* α-cristobalite SiO2(101) with 4.9 single silanols per nm², band of the antisymmetric C-H stretch of CH3 bonded to O (4 modes per cell) at the reacting site after the step O-Hf(OMe)3* + H2S → O-Hf(OMe)2(SH)* + MeOH (earlier: Hf(OMe)4 monomer binds at O-H and loses OMe as MeOH), 1.6 nm² cell: r²SCAN+rVV10 (remark: not checked against measurements; the product may have lower forms) infrared band strength per cell for out-of-plane polarisation 29 km/mol